Simulation summary

Within PET-OMat-S (machine-learned potential), Fe₂LaO₆Pb (space group No. 155) is found to have a lowest optical phonon at the zone centre (negative if imaginary) of -39.30 cm⁻¹.